DFT results

Q: What does r2SCAN+rVV10 on rescaled r2SCAN geometries give for sulfur interstitial migration in Ni3Si in Pm-3m (remark: not checked against measurements; the small cell strains the interstitial, raising its energy; the small cell strains the saddle, raising its energy; one hop wasn't confirmed by a DFT saddle, so a barrier may be higher)?
A: The migration energy for three-dimensional diffusion excluding zero-point energy is 0.51 eV and the migration energy E_m for three-dimensional diffusion including r2SCAN ZPE is 0.50 eV.